DFT results

We ran HSE06 on a F_O-C_Si pair in α-quartz SiO2 [#154] (ground-state structure at each charge state q) (remark: depends on the cell's size; not checked against measurements) and found that its lowest principal value of the defect elastic dipole, q = -1, Fermi energy at the valence-band maximum (expansion positive) is -17.5 eV, its second-largest principal value of the elastic dipole tensor P_ij at q = -1 with the Fermi level at the valence band edge (positive sign for expansion) is -6.6 eV and its highest principal component of the elastic dipole tensor, P_max (charge state -1, Fermi level at the valence band maximum, positive for expansion of the host) is 1.1 eV.

We ran r²SCAN+rVV10 on a gain peak (mostly the bend of OH bonded to two Hf) in the infrared difference spectrum (after less before, reacting groups only, field normal to the surface, 20 cm-1 line width) of the step O-H* + O-HfCl3* → (O)2HfCl2* + HCl (earlier: HfCl4 binds at O-H and loses Cl as HCl) on hydroxylated (-111) face of monoclinic-phase HfO2 with singly coordinated OH at 2.3 nm⁻² and bridging OH at 2.3 nm⁻² (1.3 nm² per periodic cell) (remark: such values missed their lab check in r2SCAN+rVV10; the product may have lower forms) and found that its harmonic frequency ω is 1073 cm⁻¹.

When an In atom (bonded to 5 O; 3.74 Å from the defect) at an O vacancy (charge 0; the missing O was bonded to 1 In, 1 Ga and 2 Zn; nearest metals Ga at 1.5 Å, Zn at 1.5 Å, In at 2.2 Å, Zn at 2.5 Å and Zn at 3.6 Å) in a-InGaZnO4 model prepared by cooling at 3 K/ps is calculated with HSE06 on r²SCAN geometries (remark: such values missed their lab check, which had only other elements; a learned potential made the glass), the ¹¹⁵In NQCC (C_Q) is 362 MHz.